Calculated properties

[PBEsol+U] orthorhombic perovskite CaVO3: strongest infrared line = 238 cm-1, strongest infrared line's intensity = 1465 km/mol, total infrared intensity = 9412 km/mol, highest polar longitudinal frequency = 718 cm-1